First-principles data

K2Ag4Cr3O12 (potassium silver chromium oxide) (No. 1) | r²SCAN | total magnetic moment per atom: 0.00 μB/atom
LiInH4 (lithium indium hydride) (No. 82) | r²SCAN | E_f: -0.02 eV per atom
K3AuO (potassium auride oxide) (No. 63) | HSE06 | calculated direct gap E_g^dir: 1.72 eV
PtVO4 (platinum vanadium oxide) (No. 109) | r²SCAN | E_f: -1.65 eV per atom
La2CrOsO6 (lanthanum chromium osmium oxide) (No. 14) | r²SCAN | density ρ: 8.33 g cm⁻³ | decomposition energy (negative if stable): 150 meV atom⁻¹ | cohesive energy (E_coh): 6.32 eV per atom
Rb2CuTaS4 (C2) | r2SCAN+rVV10 | calculated band gap E_g: 2.50 eV
LaFe2Sb2 (I4/mmm) | r²SCAN | total magnetic moment per atom: 0.00 μB/atom
cristobalite-like GeSe2 (I-42d) | r2SCAN+rVV10 | total magnetic moment per atom: 0.00 μB/atom